DFT results

In<sub>2</sub>Se (P-3m1), (0001) face, 11.1 Å film | rMS-RPBEl (remark: doubtful: it includes the strain energy of another functional's geometry) | surface energy σ 0.21 J/m2
MnB (Cmcm), (001) face, 4.4 Å film | r2SCAN meta-GGA | mean NN distance 1.961 angstrom | film thickness (nucleus to nucleus) 2.974 angstrom | min. internuclear distance 1.766 angstrom
CdHgTe<sub>2</sub> (P3<sub>1</sub>21), neutral Cu interstitial, 36-atom cell, from the pure elements | mBEEF (remark: doubtful: it includes the strain energy of another functional's geometry) | defect formation enthalpy ΔH<sub>f</sub> 1.38 eV
GdCuGa3 (I4mm), (100) surface, 6.1 Å film | r2SCAN meta-GGA | work function 4.16 eV
Mg<sub>15</sub>Sc (P-6m2), neutral Mg vacancy defect (site 5 of 5), 48-atom cell, Sc-rich | PET-OMat-S (machine-learned potential) | defect formation enthalpy ΔH<sub>f</sub> 0.97 eV
CoK<sub>5</sub>O<sub>2</sub>Se (No. 123) | EV93 | maximum atom-resolved spin moment 1.798 Bohr magnetons
Li<sub>2</sub>O (P4<sub>2</sub>/mnm), (001) face, 13.8 Å film | GGA-PBEsol | CBM depth below vacuum 1.80 eV
TaCo2In (Fm-3m) | DFT-LDA (remark: doubtful: it includes the strain energy of another functional's geometry) | formation energy from the elements -0.12 eV atom⁻¹
Ca<sub>3</sub>Y<sub>3</sub>As<sub>2</sub>PS<sub>3</sub> (Cm) | r2SCAN+rVV10 | V/N 23.7 Å3/atom
Mg3CdZn4S8 (Cm), neutral Cu interstitial, 32-atom cell | HSE06 hybrid DFT (remark: doubtful) | calculated largest energy gap near the Fermi level 2.068 eV | M<sub>tot</sub> per cell 0.500 Bohr magnetons | maximum atom-resolved spin moment 0.094 Bohr magnetons
Zr<sub>2</sub>AgSe<sub>4</sub> (I4<sub>1</sub>/amd), Sb-for-Ag substitution, 1 in 4 | HSE06 hybrid DFT | N(E) within ~0.4 eV of E<sub>F</sub> 0.465 states/eV per atom
Y<sub>3</sub>ZnGa<sub>2</sub> (P-3m1) | PET-MAD-S 1.6 (machine-learned potential) | bulk elastic modulus 62 GPa
Li<sub>2</sub>ZrCoCu<sub>2</sub>Al<sub>3</sub> (Amm2) | DFT-LDA | N(E) within ~0.4 eV of E<sub>F</sub> 0.562 states/eV per atom
Zr<sub>2</sub>Ta<sub>3</sub>Si<sub>4</sub> (P2<sub>1</sub>/c), neutral Si vacancy defect (next to 1 Si, 5 Ta and 3 Zr), 36-atom cell, from the pure elements | HSE06 hybrid DFT (remark: doubtful: it includes the strain energy of another functional's geometry) | defect formation enthalpy ΔH<sub>f</sub> 2.91 eV
In<sub>2</sub>PAs (P4/mmm), Se-for-As substitution, 1 in 8 | GGA-PBEsol | substitution energy -1.08 eV
SnGe<sub>6</sub>Si (I-4), C-for-Ge substitution (site 3 of 3), 1 in 24 | r2SCAN meta-GGA | lattice constant a 5.702 angstrom | c 11.25 angstrom | average distance from the dopant site to its 4 nearest neighbors 2.084 angstrom | lattice volume change on a per-atom basis -3.858 %
BaSr<sub>4</sub>Nb<sub>4</sub>O<sub>15</sub> (P3m1) | MACE-MPA-0 (machine-learned potential) | formation energy from the elements -3.01 eV atom⁻¹
Na<sub>3</sub>LuCl<sub>6</sub> (R3), neutral Na vacancy defect (site 3 of 3), 30-atom cell, from the pure elements | r2SCAN+D4 | defect formation enthalpy ΔH<sub>f</sub> 5.59 eV
Y2Zr2N3 (C2/m), (001) surface, 5.5 Å film | HSE06 hybrid DFT (remark: doubtful: it includes the strain energy of another functional's geometry) | surface energy σ 1.88 J/m2
Fe<sub>2</sub>CoAl<sub>4</sub> (I4/mmm), neutral native Al interstitial, 28-atom cell, from the pure elements | HSE06 hybrid DFT (remark: doubtful: it includes the strain energy of another functional's geometry) | defect formation enthalpy ΔH<sub>f</sub> -1.35 eV
AgCN<sub>4</sub>H<sub>4</sub> (P-1), neutral H vacancy defect (site 4 of 4), 40-atom cell, from the pure elements | r2SCAN+D3(BJ) | defect formation enthalpy ΔH<sub>f</sub> 1.89 eV
MgLaNi<sub>2</sub>As<sub>2</sub> (C2/m), Pb-for-Mg substitution, 1 in 4 | optPBE-vdW (remark: doubtful: it includes the strain energy of another functional's geometry) | substitution energy 2.24 eV
Hf<sub>3</sub>Ge (P1), neutral Hf vacancy defect (next to 4 Ge), 32-atom cell | HSE03 | N(E) within ~0.4 eV of E<sub>F</sub> 0.731 states/eV per atom
MgHg<sub>2</sub>ZnTe<sub>4</sub> (R3m) | HSEsol | calculated largest energy gap near the Fermi level 0.648 eV | calculated HOMO-LUMO energy gap ΔE<sub>HL</sub> 0.648 eV